Computed values

Task: estimate the GGA-PBEsol result for BaGeSi (space group R3m).
Answer: volume 28.0 Å³/atom

Task: estimate the SCAN result for Tl2NCl (space group Pmn2_1) (remark: doubtful: it includes the strain energy of another functional's geometry).
Answer: E_f 0.03 eV/atom